Calculations on tetrakis(dimethylamido)molybdenum adsorbed on a-TiO2 with a surface OH coverage of 4.1 per nm² (A = 1.46 nm² per cell) with optB88-vdW//r2SCAN+rVV10 (remark: not checked against measurements; an electron probably moves on adsorption; one patch of a glass that a learned potential made) yield an energy of molecular adsorption, with negative values meaning bound of -2.40 eV.
Calculations on MoO2Cl2 adsorbed on a full inhibitor layer of ethanol (bound by EtOH + OH* → C2H5O* + H2O; 4.7 per nm²), less one molecule per cell, on a-Ta2O5 with a surface OH coverage of 4.7 per nm² (A = 1.27 nm² per cell) with ωB97M-V//r2SCAN+rVV10 (remark: not checked against measurements; one patch of a glass that a learned potential made; the slab has a lower form) yield an energy of molecular adsorption, with negative values meaning bound of -1.16 eV.
Calculations on bis(cyclopentadienyl)dimethylhafnium adsorbed on O-covered TiN(111) (1 ML O in the sites the next N layer would occupy), 1/3 of the O carrying H (A = 0.93 nm² per cell) with optB88-vdW//r2SCAN+rVV10 (remark: not checked against measurements) yield an energy of molecular adsorption, with negative values meaning bound of -1.09 eV.
With optB88-vdW//r2SCAN+rVV10, we obtain for triethylaluminium adsorbed on a full inhibitor layer of (dimethylamino)trimethylsilane (bound by SiMe3(NMe2) → SiC5H14N* + ½ H2; 1.9 per nm²) on clean ruthenium (0001) surface (A = 1.57 nm² per cell) (remark: not checked against measurements; the inhibitors move aside, over an unknown barrier) an energy of molecular adsorption, with negative values meaning bound of -0.98 eV.